Calculated properties

[DFT (r2SCAN)] MoMnP in Pnma: maximum integrated spin magnetization within an atomic sphere = 2.31 μ_B, average spin splitting in the highest 1 eV of occupied states = 0.077 eV, mean spin-splitting energy over the first 1 eV of the unoccupied bands = 0.058 eV, maximum current spin polarization = 15 %, min E(other magnetic orders) − min E(altermagnetic orders) = 41 meV per magnetic atom
[DFT (r2SCAN)] V3CoRu2 in Cmmm: maximum integrated spin magnetization within an atomic sphere = 1.67 μ_B
[r²SCAN+rVV10] OsHCl6 in P-1: maximum integrated spin magnetization within an atomic sphere = 1.48 μ_B
[DFT (r2SCAN)] Y6CoCu5 in Immm: maximum integrated spin magnetization within an atomic sphere = 1.56 μ_B
[r²SCAN+U] MnSnO4 in I41md: maximum integrated spin magnetization within an atomic sphere = 2.62 μ_B, min E(other magnetic orders) − min E(altermagnetic orders) = -2.9 meV per magnetic atom
[DFT (r2SCAN)] V2Fe3Zn in P4/mmm: maximum integrated spin magnetization within an atomic sphere = 2.41 μ_B
[r²SCAN+U+rVV10] K2WBr2Cl4 in I4/m: maximum integrated spin magnetization within an atomic sphere = 1.26 μ_B
[r²SCAN+U] LiMnO(AsO4) in P-1: maximum integrated spin magnetization within an atomic sphere = 2.47 μ_B
[DFT (r2SCAN)] MnGa2SeS3 in P1: maximum integrated spin magnetization within an atomic sphere = 4.21 μ_B
[r²SCAN+rVV10] C6H14CuN2O6 in P21: maximum integrated spin magnetization within an atomic sphere = 0.65 μ_B, average spin splitting in the highest 1 eV of occupied states = 0.012 eV, mean spin-splitting energy over the first 1 eV of the unoccupied bands = 0.00 eV, min E(other magnetic orders) − min E(altermagnetic orders) = 0.0 meV per magnetic atom
[r²SCAN+U] Rb2PaPuO6 in P4/mmm: maximum integrated spin magnetization within an atomic sphere = 2.81 μ_B
[DFT (r2SCAN)] YCo2NiB in P4/mmm: maximum integrated spin magnetization within an atomic sphere = 1.21 μ_B, min E(other magnetic orders) − min E(altermagnetic orders) = -0.2 meV per magnetic atom
[r²SCAN+rVV10] Tl3ScPu2S6 in C2/m: maximum integrated spin magnetization within an atomic sphere = 4.70 μ_B
[r²SCAN+rVV10] MnSbS2Cl in Pnma: maximum integrated spin magnetization within an atomic sphere = 4.31 μ_B, min E(other magnetic orders) − min E(altermagnetic orders) = -6.1 meV per magnetic atom
[DFT (r2SCAN)] ScWMn in Imma: maximum integrated spin magnetization within an atomic sphere = 2.59 μ_B, min E(other magnetic orders) − min E(altermagnetic orders) = -136 meV per magnetic atom
[r²SCAN+rVV10] AgTi4Te8 in F-43m: maximum integrated spin magnetization within an atomic sphere = 0.32 μ_B